Calculated properties

Calculations on nickel monoboride (NiB) (Pnma) with rev-vdW-DF2 yield a DOS near EF (about ±0.4 eV) of 0.420 states/eV per atom.
Calculations on neutral interstitial H in RuRh2Al3 (P4/mmm) (24 atoms/cell) with DFT-PBEsol yield a DOS near EF (about ±0.4 eV) of 0.243 states/eV per atom.
Calculations on Ti2Se5S (Pm) with GFN1-xTB (tight binding) yield a DOS near EF (about ±0.4 eV) of 0.533 states/eV per atom.
Calculations on KCr4O8 (I4/m) with SOGGA yield a DOS near EF (about ±0.4 eV) of 0.352 states/eV per atom, a spin polarization near the Fermi level of 99.60 % and a largest local spin magnetic moment μ_spin of 2.255 μ_B.
Calculations on a neutral vacant Mo site in Ti5Mo (P-1) (36 atoms/cell) with rMS-RPBEl yield a DOS near EF (about ±0.4 eV) of 1.297 states/eV per atom.
Calculations on Pd substituting for Ir in IrAl3 (P63/mmc) (5.56% Pd) with DFT-HSE06 yield a DOS near EF (about ±0.4 eV) of 0.177 states/eV per atom.
Calculations on MgHfPt14 (P4/mmm) with DFT-PBEsol yield a DOS near EF (about ±0.4 eV) of 1.077 states/eV per atom.
With DFT-HSE06, we obtain for Zr3CrAl2C2 (P3m1) a DOS near EF (about ±0.4 eV) of 0.260 states/eV per atom, a spin polarization near the Fermi level of -7.67 % and a largest local spin magnetic moment μ_spin of 2.534 μ_B.
Calculations on Mg4IrPdIn2 (P-6m2) with SG4 yield a DOS near EF (about ±0.4 eV) of 0.446 states/eV per atom.
With DFT-r2SCAN, we obtain for a Zn atom occupying a Ga lattice site in MgLa2Ga2 (P4/mbm) (1 out of 12) a DOS near EF (about ±0.4 eV) of 1.003 states/eV per atom.
Calculations on a Zn atom occupying a Mo lattice site in A15 Mo3Ge (1 out of 24) with WC yield a DOS near EF (about ±0.4 eV) of 0.532 states/eV per atom.
Calculations on Mn substituting for Ru in Ta2CrRu (Fm-3m) (1 in 8) with DFT-HSE06 yield a DOS near EF (about ±0.4 eV) of 0.178 states/eV per atom.
With DFT-PBEsol, we obtain for CaAu5Ga (I-4m2) a DOS near EF (about ±0.4 eV) of 0.358 states/eV per atom.
With DFT-HSE06, we obtain for CaMg4Sn3 (P4/mmm) a DOS near EF (about ±0.4 eV) of 0.163 states/eV per atom.
Calculations on neutral antisite Ir on the Si sublattice in Ir3NiSi2 (P-4m2) (24 atoms/cell) with DFT (LDA) yield a DOS near EF (about ±0.4 eV) of 0.673 states/eV per atom.
Calculations on V2Pt3Se5Te5 (P1) with r2SCAN+D3(BJ) yield a DOS near EF (about ±0.4 eV) of 0.381 states/eV per atom, a spin polarization near the Fermi level of 44.66 % and a largest local spin magnetic moment μ_spin of 1.506 μ_B.
Calculations on neutral interstitial H in TaVSi (P-62m) (27 atoms/cell) with DFT-HSE06 yield a DOS near EF (about ±0.4 eV) of 0.220 states/eV per atom, a spin polarization near the Fermi level of -29.28 %, a M_tot per cell of 11.52 μ_B and a largest local spin magnetic moment μ_spin of 1.514 μ_B.
With DFT-HSE06, we obtain for Bi substituting for Te (next to 2 Pt and 1 Sn) in SnPtS2Te2 (Imm2) (1 in 8) a DOS near EF (about ±0.4 eV) of 0.162 states/eV per atom.
With DFT-r2SCAN, we obtain for a Nb atom occupying a W lattice site (site 2 of 2) in WIrRh2 (Amm2) (1 out of 8) a DOS near EF (about ±0.4 eV) of 0.621 states/eV per atom.
Calculations on Ag4Ga3 (Cm) with BEEF-vdW yield a DOS near EF (about ±0.4 eV) of 0.298 states/eV per atom.
Calculations on a Ga atom occupying a Ge lattice site in orthorhombic copper germanium selenide (1 out of 5) with DFT (LDA) yield a DOS near EF (about ±0.4 eV) of 0.249 states/eV per atom.
Calculations on a neutral vacant O site (site 2 of 3) in VIrO5 (C2/c) (28 atoms/cell) with DFT-r2SCAN yield a DOS near EF (about ±0.4 eV) of 0.408 states/eV per atom.
With PBEsol+SOC, we obtain for UVC2 (Pnma) a DOS near EF (about ±0.4 eV) of 1.056 states/eV per atom.
With DFT-HSE06, we obtain for a Zn atom occupying a Ni lattice site in Ni4Si (I4/m) (6.25% Zn-doped) a DOS near EF (about ±0.4 eV) of 0.527 states/eV per atom.
Calculations on a neutral Mo-on-Sn antisite (9-fold site) in MoSn5 (I4/mcm) (24-atom cell) with r2SCAN+D3(BJ) yield a DOS near EF (about ±0.4 eV) of 0.422 states/eV per atom.
Calculations on Au2Ag (I41/amd) with AM05 yield a DOS near EF (about ±0.4 eV) of 0.313 states/eV per atom.
Calculations on a neutral vacant Pt site (site 3 of 4) in Pt4S2Se5Te (P3m1) (36 atoms/cell) with HSE06+D3(BJ) yield a DOS near EF (about ±0.4 eV) of 0.246 states/eV per atom.
With DFT (LDA), we obtain for a Ta atom occupying a Zr lattice site in ZrRu3C (Pm-3m) (1 out of 8) a DOS near EF (about ±0.4 eV) of 0.347 states/eV per atom.
With vdW-DF, we obtain for L12 TiIr3 (Pm-3m) a DOS near EF (about ±0.4 eV) of 0.742 states/eV per atom.
Calculations on SrCaMoAgO6 (Cm) with DFT-r2SCAN yield a DOS near EF (about ±0.4 eV) of 0.227 states/eV per atom.
Calculations on Ti2NbMoFe2 (C2/m) with DFT-r2SCAN yield a DOS near EF (about ±0.4 eV) of 0.914 states/eV per atom.
Calculations on ZrW2 (P63/mmc) with DFT-r2SCAN yield a DOS near EF (about ±0.4 eV) of 0.521 states/eV per atom.